DFT results

InGaZnO4 (amorphous, low density, 5.53 g/cm³), O atom (bonded to 1 In, 1 Ga and 1 Zn; 3.66 Å from the defect) at an O vacancy (charge +2; the missing O was bonded to 1 In, 1 Ga and 1 Zn; nearest metals Ga at 1.8 Å, Zn at 1.8 Å, In at 2.2 Å, Zn at 2.8 Å and Zn at 3.3 Å)
functional: DFT (r2SCAN)
remark: not checked against measurements; a learned potential made the glass; without the cell's charged background, about 0.2 eV higher per unit of positive charge; with the core hole its sign may differ
initial-state O 1s binding-energy shift (relative to its element's mean in the defect-free film): -0.12 eV
initial-state O 1s binding-energy shift (relative to the same atom without the defect): 0.07 eV